First-principles data

tellurium-doped Hf0.5Zr0.5O2, orthorhombic, space group Pbcn (No. 60), 12.5% cation-site doping, unstressed, disorder represented by a single Hf14Zr14Te4O64 quasirandom cell by r²SCAN+rVV10 -> effective coordination number of oxygen 2.9, average length of bonds to O 2.096 Å
europium-doped Hf0.5Zr0.5O2, monoclinic P21/c polymorph, 18.8% cation-site substitution, 4.69% of O sites vacant as compensation, unstressed, disorder represented by a single Hf13Zr13Eu6O61 quasirandom cell by r²SCAN+rVV10 -> effective coordination number of oxygen 3.3, average length of bonds to O 2.149 Å
orthorhombic Pca2_1 Hf0.5Zr0.5O2 doped with Ge on 6.25% of the cation sites, with uncompensated vacancies on 1.56% of the O sites, unstressed, disorder represented by a single Hf15Zr15Ge2O63 quasirandom cell by r²SCAN+rVV10 -> effective coordination number of oxygen 3.3, average length of bonds to O 2.118 Å
antipolar orthorhombic (Pbca) ZrO2 with In on 3.12% of the cation sites and Nb on 3.12% of the cation sites, stress-free, one quasi-random Zr30InNbO64 cell by r²SCAN+rVV10 -> effective coordination number of oxygen 3.4, average length of bonds to O 2.144 Å
La,Ta co-doped antipolar orthorhombic Pbca ZrO2 with 3.12% La and 3.12% Ta on the cation sites, unstressed, disorder represented by a single Zr30LaTaO64 quasirandom cell by r²SCAN+rVV10 -> effective coordination number of oxygen 3.4, average length of bonds to O 2.147 Å
tetragonal (P42/nmc) Hf0.5Zr0.5O2 with Y on 6.25% of the cation sites and compensating vacancies on 1.56% of the O sites, clamped to the polar phase's (001) plane at -3% biaxial strain, in its own lowest orientation, one quasi-random Hf15Zr15Y2O63 cell by r²SCAN+rVV10 -> effective coordination number of oxygen 3.4, average length of bonds to O 2.140 Å
antipolar orthorhombic Pbca Hf0.5Zr0.5O2 with a barium cation fraction of 6.25% and a compensating oxygen-vacancy concentration of 3.12% of O sites, unstressed, disorder represented by a single Hf15Zr15Ba2O62 quasirandom cell by r²SCAN+rVV10 -> effective coordination number of oxygen 3.2, average length of bonds to O 2.133 Å
antipolar orthorhombic (Pbca) Hf0.5Zr0.5O2 doped with 6.25 cat.% Ge, epitaxially strained to the (001) plane of the polar phase at +3% biaxial strain, in its own lowest-energy orientation, single Hf15Zr15Ge2O64 SQS by r²SCAN+rVV10 -> effective coordination number of oxygen 3.3, average length of bonds to O 2.136 Å